Simulation summary

We ran DFT-r2SCAN on the complex formed by a Be atom occupying an Al lattice site and an O atom occupying an As lattice site in aluminum arsenide (charge 0, C3v symmetry, local vibrational mode: the highest of 7, 2-fold degenerate) and found that its vibrational frequency in the harmonic approximation is 555 1/cm and its harmonic frequency calculated in the 64-atom host supercell with one k-point is 562 1/cm.
We ran transition-state theory with Eckart tunneling on r²SCAN-D4//ωB97X-D3(BJ) on the gas-phase ligand exchange AlF3 + SiCl(CH3)3 → AlClF2 + SiF(CH3)3 (remark: not checked against measurements; overstated, as the saddle lies below the reactants) and found that its log10 k<sub>HPL</sub> at 100 °C (k in cm³/molecule/s) is -10.9, its log10 k<sub>HPL</sub> at 200 °C (k in cm³/molecule/s) is -11.7, its log10 k<sub>HPL</sub> at 300 °C (k in cm³/molecule/s) is -12.1 and its log10 k<sub>HPL</sub> at 400 °C (k in cm³/molecule/s) is -12.4.
We ran DFT-HSE06 on vanadium in an interstitial position in gallium phosphide (at the global minimum of its migration energy profile) (remark: not checked against measurements) and found that its one third of the trace of the isotropic elastic dipole tensor, Tr(P)/3, in the 0 charge state (positive if the defect expands the lattice) is 4.4 eV.
We ran PBEsol on HSE06 geometries on Sc on Mg's site next to a vacancy of Mg in MgO (space group Fm-3m) (charge +2, spin 3/2, about C2v symmetry, nucleus: O with 6 Mg at 2.09 to 2.13 Å, 5.12 Å from the atom with the most spin, mean of 2 alike) and found that its a<sub>iso</sub>(¹⁷O) is -0.47 MHz, its axial component of the ¹⁷O hyperfine tensor, (A∥ − A<sub>iso</sub>)/2 is -2.24 MHz, its nuclear quadrupole coupling constant of ¹⁷O is -0.86 MHz and its spin-up minus spin-down electron count in the atom's Voronoi cell is 0.048 electrons.
When the reaction CH3CH2OH* → CH3CHOH* + H* on Ru(0001) precovered with 11.8 F per nm² (1.02 nm² cell) is calculated with harmonic transition-state theory on RPBE//rev-vdW-DF2 (remark: any barrier to entering the layer is left out), the log10 of the reactive sticking probability at 300 °C, assuming no blocking by the layer is -19.9.
We ran LAK on r²SCAN geometries on an O atom (bonded to 3 In; 2.44 Å from the defect) at interstitial H (charge -1; as a hydroxyl; nearest metals In at 2.6 Å, In at 2.6 Å, In at 2.8 Å, In at 2.9 Å and In at 3.3 Å) in non-crystalline In-Ga oxide of metal composition In:Ga = 2:1 (remark: such values missed their lab check; a learned potential made the glass; metals trap two of the electrons, and in HSE06 such forms are almost never as stable as charge +1) and found that its NQCC C_Q for ¹⁷O is 3.76 MHz.
We ran harmonic transition-state theory on r²SCAN+rVV10//rev-vdW-DF2 on Ir(CH<sub>2</sub>CHCH<sub>2</sub>)<sub>3</sub>* dissociation to Ir(CH<sub>2</sub>CHCH<sub>2</sub>)<sub>2</sub>* + CH<sub>2</sub>CHCH<sub>2</sub>* on CH<sub>2</sub>CHCH<sub>2</sub>-precovered Ir(111) (3.1 CH<sub>2</sub>CHCH<sub>2</sub> nm⁻²) (periodic surface cell of 1.61 square nanometres) (remark: the same calculation in rev-vdW-DF2 missed its lab check on clean surfaces' barriers; may be too fast, as any rise to the separated fragments isn't counted) and found that its log₁₀ of the forward rate constant k<sub>f</sub> (s⁻¹) at 200 °C is 7.5, its log₁₀ of the forward rate constant k<sub>f</sub> (s⁻¹) at 300 °C is 8.6 and its log₁₀ of the forward rate constant k<sub>f</sub> (s⁻¹) at 400 °C is 9.4.
We ran r²SCAN+rVV10 on planar-constrained hexagonal h-AlN with 16.7% of the cations replaced by Ca and 16.7% by Ti (on a wurtzite-phase (0001) template at -1% epitaxial strain, single quasirandom Al<sub>32</sub>Ca<sub>8</sub>Ti<sub>8</sub>N<sub>48</sub> supercell) (remark: not checked against measurements) and found that its cell parameter a is 3.217 Å and its lattice constant c is 4.592 Å.
When the gas-phase dissociation MnCp(CO)(PH3) → MnCp(CO) + PH3 is calculated with r²SCAN-D4//ωB97X-D3(BJ) (remark: not checked against measurements; a ground state's spin is unsure), the dissociation energy at 0 K is 1.03 eV.
When the ligand transfer F* + BI3 → I* + BFI2, which hands I to a top Si atom (originally bonded to 3 O and 1 F) on α-cristobalite SiO2(101) with 4.9 F per nm² (1.63 nm² cell) is calculated with r²SCAN+rVV10 (remark: this method missed its lab check on barriers), the reaction barrier with respect to the adsorbed reactant is 1.47 eV, the apparent activation barrier relative to the separated reactants is 1.05 eV, the reverse activation energy from the adsorbed products is 1.49 eV and the largest cumulative energy rise from any state to a later one on the reaction and desorption pathway is 1.47 eV.
We ran r²SCAN with semicore states on a Zn atom (bonded to 5 O at 1.97 to 2.19 Å) in amorphous oxide with a metal composition of In:Ga:Zn = 2:3:1 (defect-free quenched configuration #6) (remark: such values missed their lab check; a learned potential made the glass) and found that its zinc-67 quadrupolar coupling C_Q is 14.9 MHz.
When the reaction Hf(hfac)* + 3 F* → Hf vacancy + HfF3(hfac)(g) at a top Hf atom (originally bonded to 6 F; already out on the surface, 6.3 Å from its lattice site) on fluorinated m-HfO<sub>2</sub>(-111) with 18.3 F/nm² (rebuilt surface geometry, in-plane cell area 1.31 nm²) is calculated with HSE06-D3(BJ)//r²SCAN+rVV10 (remark: not checked against measurements; the surface has many rebuilt forms, and lower ones may exist; the surface is metastable, as it has a lower form), the desorption energy of the etching product is 2.67 eV.
We ran r²SCAN on HSE06 geometries on a Tc atom occupying a Zr lattice site in monoclinic zirconia (space group P2<sub>1</sub>/c) (charge +1, spin 1, about C1 symmetry, nucleus: O with 1 Tc at 2.00 Å and 2 Zr at 2.10 to 2.11 Å, 2.0 Å from the atom with the most spin) (remark: in a test radical the isotropic part was over 25% off the all-electron value) and found that its a<sub>iso</sub>(¹⁷O) is -4.28 MHz and its axial component of the ¹⁷O hyperfine tensor, (A∥ − A<sub>iso</sub>)/2 is -2.64 MHz.
When the complex formed by a Zn atom occupying an Al lattice site and a Zr atom occupying an Al lattice site in aluminum nitride (charge -1, spin 1/2, about Cs symmetry, nucleus: Zr with 5 N at 1.99 to 2.70 Å, part of the defect and with the most spin) is calculated with DD-PBE0 on HSE06 geometries (remark: not checked against measurements), the C<sub>Q</sub>(⁹¹Zr) is -25.8 MHz.
We ran BEEF-vdW on rev-vdW-DF2 geometries on an ordered monolayer of the thiol C10H5F17S (R-SH → RS* + ½ H2, R = 1H,1H,2H,2H-perfluorodecyl) on Pt(111) (clean surface) (packing density 3.75 molecules/nm², 1 per supercell) (remark: this kind of calculation missed its lab check; such changes were mostly too negative) and found that its coating-induced work function change is -0.29 eV.
When an unsupported 6-cation-layer (001) slab cleaved from ferroelectric o-HfO<sub>2</sub> (Pca21) (polar c axis, 1×2 supercell, 1 F⁻ adsorbed on the positive surface and as many O replaced by F on the negative surface per 52 Å² cell) is calculated with r²SCAN+rVV10 (remark: not checked against measurements; includes the effect of the field from its faces' net charge; rough, as the bare film leaves this phase), the energy change relative to the clean slab per surface charge pair added, with HF uptake and H<sub>2</sub>O release (negative if favourable) is -0.529 eV.
When B substituting for Si at the Σ5 (210)[001] symmetric tilt grain boundary in diamond-cubic Si (substituting on the most compressed Si site, charge -1, one solute atom per 0.99 nm²) is calculated with DFT-r2SCAN (remark: not checked against measurements; no finite-size charge correction), the solute binding energy relative to a substitutional site in bulk Si, negative if bound is -0.16 eV.
We ran r²SCAN+rVV10 on lanthanum-doped ZrO<sub>2</sub>, antipolar orthorhombic phase (Pbca), 12.5% of cation sites doped, 3.12% of oxygen sites vacant as compensation (in-plane lattice fixed to the polar phase's (001) plane at -2% biaxial strain, most stable orientation of this phase, one Zr<sub>28</sub>La<sub>4</sub>O<sub>62</sub> special quasirandom structure) and found that its volume per cation is 34.69 Å³ and its σ<sub>in</sub>-plane, mean (+ tensile, − compressive) is -3.5 GPa.
When monoclinic P21/c Hf<sub>0.25</sub>Zr<sub>0.75</sub>O<sub>2</sub> with 6.25% cation-site Al doping and 1.56% of O sites vacant for charge compensation (fully relaxed Zr<sub>23</sub>Hf<sub>7</sub>Al<sub>2</sub>O<sub>63</sub> supercell, one special quasi-random structure) is calculated with DFT (LDA), the ⟨ε^S⟩, static relative permittivity is 18.5, the smallest eigenvalue of the static ε<sub>r</sub> tensor at zero strain change is 15.5, the median principal value of the static relative permittivity tensor, constant strain is 19.1 and the maximum principal value of the clamped static dielectric tensor (constant strain) is 20.9.
We ran r²SCAN-D4//ωB97X-D3(BJ) on an intermediate of the gas-phase ligand exchange Ni(dmap)2 + AlH3 → NiH(dmap) + AlH2(dmap) (singlet, with both the old and the new bonds, off the path; dmap: 1-dimethylamino-2-propoxide) (remark: not checked against measurements; spin-contaminated) and found that its 298 K enthalpy referenced to the isolated reactants is -174.8 kJ mol⁻¹.
We ran DFT-r2SCAN on a Ga atom (bonded to 6 O; 2.61 Å from the defect) at interstitial H (charge -1; as a hydroxyl; nearest metals Ga at 2.4 Å, Ga at 2.6 Å, Ga at 2.8 Å, Ga at 2.8 Å and Ga at 2.9 Å) in non-crystalline Ga<sub>2</sub>O<sub>3</sub> (remark: not checked against measurements; a learned potential made the glass; metals trap two of the electrons; without the cell's charged background, about 0.2 eV higher per unit of positive charge; with the core hole its sign may differ) and found that its initial-state contribution to the Ga 1s binding energy shift from the average over Ga atoms in the defect-free film is -0.32 eV and its initial-state chemical shift of the Ga 1s XPS binding energy from the same atom's defect-free value is 0.18 eV.
When gaseous WOF4(NHMe2) (name: (dimethylamine)tetrafluorooxotungsten) is calculated with binary-encounter-Bethe (BEB) theory on G0W0 levels//ωB97X-D3(BJ) (remark: not checked against measurements), the total cross section for ionization by electron impact at 12 eV is 0.0395 Å², the total cross section for ionization by electron impact at 15 eV is 0.563 Å², the total cross section for ionization by electron impact at 20 eV is 3.74 Å², the total cross section for ionization by electron impact at 30 eV is 9.53 Å², the total cross section for ionization by electron impact at 50 eV is 15.3 Å² and the total cross section for ionization by electron impact at 70 eV is 17.5 Å².
When an O atom (bonded to 2 In and 1 Ga; to 3 In and 1 Ga without the defect; 3.18 Å from the defect) at interstitial H (charge +1; as a hydroxyl; nearest metals Zn at 2.3 Å, Zn at 2.5 Å, In at 2.6 Å, In at 2.8 Å and In at 2.8 Å) in amorphous oxide with a metal composition of In:Ga:Zn = 3:1:1 is calculated with DFT-r2SCAN (remark: such values missed their lab check; a learned potential made the glass; includes a lasting rearrangement of the glass), the NQCC C_Q for ¹⁷O is 4.64 MHz and the EFG asymmetry parameter η is 0.51.
We ran optB88-vdW//rev-vdW-DF2 on the reaction MoH2Cp2* → MoH2(cyclo[CCHCHCHCH])(Cp)* + H* on Mo(321) precovered with 1.8 (Cp) per nm² (periodic surface cell of 1.67 square nanometres) (remark: the same calculation in rev-vdW-DF2 missed its lab check on clean surfaces' barriers) and found that its ΔE<sub>a</sub>,app (covered − clean), with gas-phase reference states is 1.32 eV.
When a N atom occupying an O lattice site in tetragonal rutile tin dioxide (total magnetic moment 0 μB for q = +5 and 1 μB for q = +4) is calculated with DFT-r2SCAN (remark: it has rearranged away from the named sites; the same atoms are lower as another defect; an unsure charge correction; one charge would lose its carrier to a band; such energies were too low in their lab check), the vertical optical emission energy, conduction band to defect, charge +5 before capture is 0.91 eV and the optical ionization energy (vertical) for hole detrapping from charge +5 is 0.87 eV.
We ran PBEsol + Boltzmann transport with a constant mean free path on vanadium diphosphide (space group C2/m) (crystal structure from r²SCAN, cell edges b, c, a in order of increasing length) (remark: the same calculation in r2SCAN missed its lab check; a component's sign depends on the scattering that is assumed) and found that its orientation-averaged normal Hall coefficient at 295 K (low field, negative for n-type conduction) is -6.46 ×10⁻¹⁰ m³/C.
We ran r²SCAN+rVV10 on a bilayer of WSiGeN4 (N-Ge-N-W-N-Si-N from the bottom) on WSiGeN4 (N-Si-N-W-N-Ge-N from the bottom) with its upper layer shifted 7/12 of the cell's long diagonal from AbBcBbA AcCbCcA stacking (sites lettered from the bottom, anions in capitals, AbBcBbA BaAcAaB is at 1/3) (remark: not checked against measurements) and found that its energy above the AbBcBbA BaAcAaB stacking is 40.43 meV per unit cell and its interlayer distance between facing atomic planes is 2.959 Å.
When an O atom (bonded to 3 Ga; 3.72 Å from the defect) at an O vacancy holding one H (charge +1; as H on metal; the missing O was bonded to 3 Ga and 1 Zn; nearest metals Ga at 1.7 Å, Ga at 2.1 Å, Ga at 2.3 Å, Zn at 2.8 Å and Ga at 3.5 Å) in non-crystalline Ga-Zn oxide of metal composition Ga:Zn = 5:1 is calculated with DFT-r2SCAN (remark: such values missed their lab check; a learned potential made the glass; the sign means little, as η is near 1), the NQCC C_Q for ¹⁷O is -4.54 MHz and the EFG asymmetry parameter η is 1.
We ran DD-RSH-CAM on a K atom occupying a Pb lattice site in orthorhombic lead zirconate (4h site, CN = 8 (O), d<sub>avg</sub> = 2.73 Å) (remark: a further charge may be stable; this method missed its lab check) and found that its highest thermodynamically stable charge state is 1 e and its lower end of the stable charge-state range is -1 e.
When the complex formed by a Mg atom occupying an Al lattice site and Cu in an interstitial position in corundum (alumina) (charge -1, spin 1/2, about C3 symmetry, nucleus: O with 4 Al at 1.92 to 2.05 Å and 1 Cu at 2.18 Å, 3.9 Å from the atom with the most spin, mean of 3 alike) is calculated with r²SCAN on HSE06 geometries (remark: this charge is never the stable one; in a test radical the isotropic part was over 25% off the all-electron value), the a<sub>iso</sub>(¹⁷O) is -9.89 MHz and the axial component of the ¹⁷O hyperfine tensor, (A∥ − A<sub>iso</sub>)/2 is -0.91 MHz.
When Sn at an Ta site in a-TaB<sub>2</sub> (arithmetic mean over sites) is calculated with RPBE on r²SCAN geometries (remark: not checked against measurements; a learned potential made the glass; some hops end in hardly any well; only 2 sites gave a value; sites were chosen for an easy hop of the host's atom), the vacancy exchange barrier with a neighboring Ta vacancy is 0.84 eV and the activation energy offset from tantalum self-diffusion by vacancy hopping (migration energy difference minus vacancy binding energy) is -2.07 eV.
We ran r²SCAN + a Boltzmann size-effect model on WPt2 (space group Immm) ((100) top surface, current in that plane and perpendicular to [010], single crystal with fully diffuse surfaces) (remark: not checked against measurements; its bulk resistivity comes from a calculation that missed its lab check) and found that its film resistivity ρ at t = 5 nm, T = 295 K is 62.6 micro-ohm cm, its film resistivity ρ at t = 10 nm, T = 295 K is 50.4 micro-ohm cm and its film resistivity ρ at t = 20 nm, T = 295 K is 43.9 micro-ohm cm.